Calculated properties

With r2SCAN, we obtain for Y3Ni2Ir7 in R-3m, #166 a Vzz at the Ni nucleus of -0.68 ×10²¹ V/m², a Ni-site field-gradient asymmetry parameter of 0.00, a magnitude of CQ(Ni) of 2.66 MHz and a max. NQR freq. (Ni) of 1.33 MHz.
With r²SCAN+U, we obtain for RbNa2NpI6 in R3, #146 a computed energy band gap of 2.71 eV.
Calculations on tantalum ditelluride in R-3m, #166 with r²SCAN+rVV10 yield a reflectance at a wavelength of 450 nm of 27 %, a reflectance at a wavelength of 550 nm of 29 %, a reflectance at a wavelength of 633 nm of 38 % and a reflectance at a wavelength of 650 nm of 40 %.
Calculations on C14H16NiO2P2Se4 in P-1, #2 with r²SCAN+rVV10 yield an effective electron mass in the a direction of 1.2 m₀ and an electron effective mass at 15° from [01−1] of 25 m₀.